Calculated properties

Co4Si3 in Im-3m, no. 229 by DFT-r2SCAN (remark: the magnetic order is undecided) -> largest atom-resolved magnetic moment 0.36 μB, saturation magnetisation μ_0M_s 0.00 T, absolute spin polarisation at the Fermi level 0.00 %, energy by which FM order is favored over the best competing order -1 meV per magnetic atom
Cd3Hg2S4Se in I-4m2, no. 119 by AMSET (on r2SCAN's bands) -> electron mobility μn in the solar cell 520.9 cm²/(V s), hole mobility (μh) of the cell's absorber 9.9 cm²/(V s)